Computed values

We ran r²SCAN+rVV10 on r²SCAN geometries on one impact of a neutral 25 eV Cl atom on rearranged form of amorphous SiO2 with F (incident along the normal, on a line that passes 0.56 Å from F 1.4 Å below the top and 0.92 Å from Si 2.3 Å below the top, slab at 0 K, at the moment of the greatest force on the projectile) (remark: not checked against measurements; one trajectory, not a mean; a learned potential made the glass) and found that its potential energy relative to the slab at rest and the projectile at infinity is 8.49 eV.

We ran HSE06 on r²SCAN geometries on a Zn atom (bonded to 4 O; 3.84 Å from the defect) at an O vacancy holding one H (charge +1; as H on metal; the missing O was bonded to 2 Ga and 1 Zn; nearest metals Ga at 1.8 Å, Zn at 1.9 Å, Ga at 2.6 Å, Ga at 2.7 Å and Ga at 3.7 Å) in amorphous In-Ga-Zn oxide (In:Ga:Zn = 2:1:1) (remark: such values missed their lab check; a learned potential made the glass) and found that its C_Q (e²qQ/h) of ⁶⁷Zn is 31.8 MHz.

When a surface Cu atom (bonded to 9 Cu, and to Cl of the adsorbate; 0.1 Å above the adsorbate-free surface's top heavy atom; one of 4 alike) beside reacted Al2Cl6 (split into Al2Cl5 (on Cu) and Cl (on Cu)) on bare Cu(111) (coverage 1.14 per nm²) is calculated with r²SCAN on r²SCAN+rVV10 geometries (remark: other products may be lower), the Cu Bader charge (ground state) is 0.09 e, the Bader charge of Cu with the core hole (hole charge included) is 0.59 e and the range of initial-state Cu 2p3/2 core-level shifts among like atoms (max − min) is 0.11 eV.

We ran r²SCAN-D4//ωB97X-D3(BJ) on H + WOF4 → HF + WOF3 (abstraction, gas phase) (remark: the same calculation in ωB97M-V missed its lab check on transition metals' reaction enthalpies; strong spin-orbit coupling is left out) and found that its ΔrH(298 K) is 0.7 kJ mol⁻¹.

When loss of one F atom from adsorbed SiF3I to the surface, forming SiF2I* and F*, on Si-terminated MoSi2(112) in the tetragonal phase is calculated with optB88-vdW//rev-vdW-DF2 (remark: the same calculation in rev-vdW-DF2 missed its lab check; only an estimate, as no saddle converged), the intrinsic activation energy of the surface step, from the adsorbed reactant is 0.73 eV and the apparent activation energy relative to the gas-phase reactant is 0.27 eV.

We ran r²SCAN+rVV10 on MoO2Cl2 adsorbed on the fluorinated m-HfO2(-111) surface with a surface F density of 18.3 nm⁻² (coverage 0.76 per nm², intact) (remark: not checked against measurements; the surface is metastable, as it has a lower form; a bond of the surface opens) and found that its adsorption energy (negative if bound) is -1.11 eV.

When dinickel silicide (Ni2Si) [Pnma, no. 62] is calculated with PBEsol on rescaled r²SCAN geometries (remark: not checked against measurements), the area-normalized bulk ballistic conductance G_bal/A along [010] at 300 K is 0.660 ×10¹⁵ S/m².

When Ge replacing Zr (Ge_Zr) in ferroelectric orthorhombic zirconium(IV) oxide is calculated with G0W0 from r²SCAN + r²SCAN relaxation energies (remark: the host's gap may be too narrow; the carriers probably lie mostly on the host's atoms; not converged with the cell's size; not checked against measurements), the charge-state transition level (0/2-) referenced to the VBM is 3.96 eV.